HSE06@PBE run on Al2AsP (space group No. 26), (010) surface, film 20.4 angstroms in thickness finished: E_vac − E_VBM = 5.79 eV
r²SCAN run on titanium digermanide (TiGe2), (010)-oriented film, about 11 Å thick, with silicon in place of the outermost germanium finished: average DOS within approximately ±0.2 eV of the Fermi level = 0.489 states/eV per atom
PBEsol run on nickel (Ni), (001) surface, film 8.7 angstroms in thickness finished: work function = 5.05 eV; vs expt.: work function = 5.22 eV ((001) face)
r²SCAN run on Li2CuVS4 (space group No. 111), molybdenum-on-vanadium substitution (Mo_V), on 1 of 4 sublattice sites (remark: doubtful: it includes the strain energy of another functional's geometry) finished: substitution energy = 1.70 eV
LDA run on NbPSe (space group No. 71) finished: calculated energy band gap = 0.00 eV
MACE-MPA-0 (machine-learned potential) run on Ga3Al3P2As4 (space group No. 156), indium-on-gallium substitution (InGa) (site 1 of 3), on 1 of 9 sublattice sites finished: substitution energy = 0.55 eV
PBEsol run on ZrWC2 (space group No. 166), neutral zirconium-on-tungsten antisite defect (ZrW), 28-atom host supercell finished: average outward breathing displacement of the defect's nearest neighbours = 0.058 Å, maximum host-atom displacement = 0.062 Å
BLYP run on SnGeO4 (space group Cmmm), (010) surface, 9.8 Å film finished: electron affinity (EA) = 6.04 eV
PBEsol run on rock-salt scandium monoselenide (space group No. 225), (001) surface, film 10.8 angstroms in thickness finished: average nearest-neighbour interatomic distance = 2.682 Å, film thickness (nucleus to nucleus) = 8.767 Å, minimum atomic pair distance r_min = 2.636 Å
PBE run on WSTe (space group P-6m2), neutral S vacancy, 24-atom cell, from the pure elements (remark: doubtful: it includes the strain energy of another functional's geometry) finished: formation energy E_f = 3.58 eV
PBEsol run on Hf2CO (space group No. 166), (10-10) surface, film 3.7 angstroms in thickness finished: surface energy per unit area = 2.62 J/m²
PBE run on LiNiO2 (space group C2/m), (100) surface, 9.6 Å film finished: electron affinity (EA) = 6.33 eV
r2SCAN+rVV10 run on MgZn2Si3N6 (space group No. 8) finished: CBM effective mass = 0.27 m_e
PBE0@PBE run on BaLiTeF (space group No. 129), (100) surface, film 6.7 angstroms in thickness finished: electron affinity (EA) = 1.71 eV
BLYP+U run on yttrium orthovanadate (YVO4) (space group No. 141), cadmium-on-yttrium substitution (Cd_Y), doped with 16.7% cadmium (remark: doubtful: the moment doesn't fit the electron count, so bands are partly filled on this k-mesh) finished: calculated largest gap near EF = 3.197 eV, calculated energy separation between the highest filled and lowest empty states = 0.000 eV; vs expt.: undoped YVO4 (I41/amd): band gap = 3.7 eV (host lattice of activated phosphor)
LDA run on Cs4BaNa7 (space group No. 164) finished: average DOS within approximately ±0.4 eV of the Fermi level = 0.746 states/eV per atom, mixing enthalpy with respect to P63/mmc CsBa2 and P63/mmc CsNa2 = 18.19 meV per atom